When Fm-3m NdSb(100) on Fm-3m Au(100) is calculated with r2SCAN+rVV10, the ideal work of separation (W_sep) is 1.86 J m⁻², the minimum interfacial distance is 2.79 Å and the contact potential difference is -1.14 eV. When tetragonal Dy2O2Te(101) deposited on TiO2(110) [P4_2/mnm] is calculated with r2SCAN+rVV10, the ideal work of separation (W_sep) is 1.00 J m⁻², the minimum interfacial distance is 2.28 Å and the interfacial dipole shift is -1.70 eV. When Ca(001)/Ta-terminated Ta2N(0001) is calculated with r2SCAN+rVV10, the separation work is 2.26 J m⁻², the work of adhesion (capped at twice the metal surface energy) is 1.10 J m⁻², the Young's contact angle is 0 degrees and the interfacial spacing d is 2.68 Å. We ran r2SCAN+rVV10 on hexagonal Nb4AlC3(0001) deposited on C15 MgCu2(111) and found that its ideal work of separation (W_sep) is 3.80 J m⁻², its minimum interfacial distance is 2.52 Å and its contact potential difference is 0.08 eV.